First-principles data

- a-InGaZnO4 at a low density of 5.53 g/cm³, O atom (bonded to 3 In and 1 Zn; 2.84 Å from the defect) at interstitial H (charge -1; as H on metal; nearest metals Zn at 1.7 Å, In at 1.9 Å, Zn at 2.9 Å, In at 2.9 Å and In at 3.4 Å): LAK on r²SCAN geometries (remark: such values missed their lab check; a learned potential made the glass; usually not the lowest form at this charge; the sign means little, as η is near 1) NQCC C_Q for ¹⁷O 1.87 MHz